Computed values

rev-vdW-DF2 run on ruthenium(0001) carrying a quarter monolayer of oxygen in hcp hollows, (2×2), band of the skeletal bend at N bonded to two C and two Ru (mixed with the antisymmetric Ru-N stretch of N bonded to two C and two Ru; the 2nd highest in wavenumber of 3 such; one mode per cell) at the reacting site after the step Ti(NMe2)4 → Ti(NMe2)3* + NMe2*, lateral cell size 1.0 nm² (remark: not checked against measurements; the product may have lower forms) finished: integrated IR absorption intensity per cell, polarised along the surface normal = 0.1 km/mol
rev-vdW-DF2 run on β-Si3N4(0001) (NH2: 6.0 nm⁻², NH: 6.0 nm⁻²), band of the C-C stretch of CH3 bonded to C (mixed with the Si-N stretch of NH bonded to Hf and Si; N-C stretch of CH2 bonded to C and N; the lower in wavenumber of 2 such; one mode per cell) at the reacting site before the step N-Hf(NH2)(NEtMe)2* + NH3 → N-Hf(NH2)2(NEtMe)* + HNEtMe (earlier: Hf(NEtMe)4 binds at N-H and loses NEtMe as HNEtMe, then NH3 replaces the grafted group's NEtMe with NH2, releasing HNEtMe), lateral cell size 1.5 nm² (remark: not checked against measurements) finished: integrated IR absorption intensity per cell, polarised along the surface normal = 82 km/mol
PBEsol run on a-HfO2 terminated by OH at an areal density of 6.7 nm⁻², band of the bend of OH bonded to two Hf (mixed with the rock of CH3 bonded to Si; the lower in wavenumber of 2 such; 2 modes per cell) at the reacting site after the step O-H* + SiMe3(NMe2) → O-SiMe3* + HNMe2, lateral cell size 1.2 nm² (remark: not checked against measurements; one small patch, and a learned potential made the glass; the product may have lower forms) finished: integrated IR absorption intensity per cell, polarised along the surface normal = 25 km/mol
PBEsol run on (101) surface of α-cristobalite SiO2 with 4.9 Q³ silanols/nm², band of the O-H stretch of hydrogen-bonded OH bonded to Mo (one mode per cell) at the reacting site after the step O-MoCl3(OH)* + H2O → O-MoCl2(OH)2* + HCl (earlier: MoCl5 binds at O-H and loses Cl as HCl, then H2O replaces the grafted group's Cl with OH, releasing HCl), lateral cell size 1.6 nm² (remark: not checked against measurements; the product may have lower forms) finished: integrated IR absorption intensity per cell, polarised along the surface normal = 200 km/mol
PBEsol run on hydroxyl-terminated α-Al2O3(0001) (15.3 μ-OH/nm²), band of the bend of OH bonded to two Al and Hf (the higher in wavenumber of 2 such; 2 modes per cell) at the reacting site after the step O-H* + HfBr4 → O-HfBr3* + HBr, lateral cell size 1.4 nm² (remark: not checked against measurements; the product may have lower forms) finished: integrated IR absorption intensity per cell, polarised along the surface normal = 110 km/mol
rev-vdW-DF2 run on clean (10-10) facet of wurtzite ZnO, band of the antisymmetric Hf-O stretch of O bonded to Hf and three Zn (mixed with the Zn-O stretch of O bonded to Hf and three Zn; one mode per cell) at the reacting site after the step HfCl4 → HfCl3* + Cl*, lateral cell size 1.3 nm² (remark: not checked against measurements; the product may have lower forms; less sure, as it couples to atoms that were held) finished: integrated IR absorption intensity per cell, polarised along the surface normal = 0.2 km/mol
PBEsol run on hydroxylated hexagonal La2O3(0001) at a coverage of 10.0 OH per nm², band of the symmetric La-O stretch of OH bonded to Hf and two La (mixed with the skeletal bend at Hf bonded to three Cl and three O; one mode per cell) at the reacting site after the step O-H* + HfCl4 → O-HfCl3* + HCl, lateral cell size 1.2 nm² (remark: not checked against measurements; one of several forms of this termination; the product may have lower forms; less sure, as it couples to atoms that were held; rough, from few k-points) finished: absolute IR intensity A per cell (E ∥ surface, both directions summed) = 71 km/mol
rev-vdW-DF2 run on uncovered (111) face of rhodium, band of the symmetric Rh-Si stretch of SiH bonded to three Rh (one mode per cell) at the reacting site before the step SiH3* → SiH2* + H* (earlier: SiH4 dissociates at its bond to H), lateral cell size 1.0 nm² (remark: not checked against measurements; two H had left the Si atom beforehand, which the equation doesn't show) finished: integrated IR absorption intensity per cell, polarised along the surface normal = 3.9 km/mol
rev-vdW-DF2 run on pristine Si(001)(2×1), band of the Ge-C stretch of CH3 bonded to Ge (mixed with the twist of GeH2 bonded to C and Si; 2 modes per cell) at the reacting site after the step GeH3CH3(g) → GeH2CH3* + H* (at the two atoms of one dimer (bare Si and bare Si)), lateral cell size 2.4 nm² (remark: not checked against measurements; the product may have lower forms) finished: integrated IR absorption intensity per cell, polarised along the surface normal = 7.9 km/mol
rev-vdW-DF2 run on bare Ir(111), band of the Ir-C stretch of CH3 bonded to Al and Ir (one mode per cell) at the reacting site before the step Cl* + AlMe2* → AlMe2Cl (earlier: AlMe2Cl monomer dissociates at its bond to Cl), 1.0 nm² cell (remark: not checked against measurements) finished: integrated IR absorption intensity per cell, polarised along the surface normal = 0.4 km/mol
rev-vdW-DF2 run on uncovered (110) face of molybdenum, band of the C-H stretch of CH bonded to two C and two Mo (4 modes per cell) at the reacting site before the step C5H5* → C5H4* + H* (earlier: Cp is adsorbed alone), lateral cell size 1.1 nm² (remark: not checked against measurements) finished: integrated IR absorption intensity per cell, polarised along the surface normal = 1.0 km/mol
r2SCAN+rVV10 run on TiN(111) with a full layer of NH in place of the next N layer, band of the bend of NH bonded to three Ti (the 3rd highest in wavenumber of 3 such; 11 modes per cell), lateral cell size 0.9 nm² (remark: not checked against measurements; an idealized termination) finished: integrated IR absorption intensity per cell, polarised along the surface normal = 0.0 km/mol
r2SCAN+rVV10 run on bare (10-10) surface of GaN, band of the skeletal bend at N bonded to two C and Ga (mixed with the Ga-N stretch of N bonded to two C and Ga; skeletal bend at Ga bonded to four N; one mode per cell) at the reacting site after the step SiMe3(NMe2) → SiMe3* + NMe2*, lateral cell size 1.0 nm² (remark: not checked against measurements; the product may have lower forms) finished: integrated IR absorption intensity per cell, polarised along the surface normal = 4.8 km/mol
PBEsol run on AlN(10-10) with all Al on-top sites singly occupied by OH and all N on-top sites by H, band of the O-H stretch of weakly hydrogen-bonded OH bonded to Al (one mode per cell) at the reacting site after the step O-H* + Hf(NMe2)4 → O-Hf(NMe2)3* + HNMe2, lateral cell size 0.9 nm² (remark: not checked against measurements; the product may have lower forms) finished: integrated IR absorption intensity per cell, polarised along the surface normal = 43 km/mol
r2SCAN+rVV10 run on bare W(110), band of the umbrella of CH3 bonded to C (mixed with the scissor of CH2 bonded to C and Ru; C-C stretch of CH2 bonded to C and Ru; the lower in wavenumber of 2 such; one mode per cell) at the reacting site after the step Ru(dmbd)(CO)3 → Ru(dmbd)(CO)2* + CO* (dmbd = 2,3-dimethylbutadiene), 1.1 nm² cell (remark: not checked against measurements; the product may have lower forms) finished: integrated IR absorption intensity per cell, polarised along the surface normal = 0.1 km/mol
r2SCAN+rVV10 run on a-InGaZnO4 terminated by OH at an areal density of 6.9 nm⁻², band of the Al-O stretch of OH bonded to Al and In (one mode per cell) at the reacting site before the step O-H* + O-AlCl2* → (O)2AlCl* + HCl (earlier: AlCl3 monomer binds at O-H and loses Cl as HCl), lateral cell size 1.2 nm² (remark: not checked against measurements; one small patch, and a learned potential made the glass; other bonds also changed, which the equation doesn't show) finished: integrated IR absorption intensity per cell, polarised along the surface normal = 46 km/mol